Within LAK on r2SCAN geometries, a Zn atom (bonded to 5 O; to 4 O without the defect; 2.72 Å from the defect) at interstitial H (charge -1; as a hydroxyl; nearest metals Zn at 2.4 Å, In at 2.5 Å, Zn at 2.6 Å, In at 2.7 Å and Zn at 2.7 Å) in amorphous ternary oxide containing indium and zinc in a mole ratio of 1 to 2 (remark: such values missed their lab check; a learned potential made the glass; it may ionize in a larger cell; metals trap two of the electrons, and in HSE06 such forms are almost never as stable as charge +1) is found to have a ⁶⁷Zn NMR quadrupolar coupling parameter C_Q of 25.9 MHz.
the gas-phase proton-transfer reaction TaBr$_2$Cl$_3$ + HCl → TaBrCl$_4$ + HBr was studied in r2SCAN-D4//ωB97X-D3(BJ) (remark: the same calculation in ωB97M-V missed its lab check on activation energies), where its enthalpy of activation at 298 K (singlet pathway, from separated reactants) equals 1.3 kJ mol⁻¹.
The nitrogen-nitrogen pair (N$_{\mathrm{O}}$–N$_{\mathrm{O}}$) in A-La$_2$O$_3$ (charge -1, spin 1/2, on the O site with 6 La at a mean 2.73 Å and the O site with 4 La at a mean 2.39 Å, about Cs symmetry, nucleus: La with 6 O at 2.37 to 2.86 Å and 1 N at 2.39 Å, 5.08 Å from the atom with the most spin) was studied in DD-PBE0 on HSE06 geometries (remark: this charge is never the stable one), where its Voronoi spin population of the atom equals 0.003 electrons.
Substitutional lanthanum on the magnesium site (La$_{\mathrm{Mg}}$) in MgZn$_3$Se$_4$ (P$\bar{4}$3m) (chemically ordered alloy) was studied in DFT-HSE06, where its nearest-neighbour La–Se distance, charge state +1 equals 2.81 Å and its off-center displacement of La (charge state +1) equals 0.03 Å.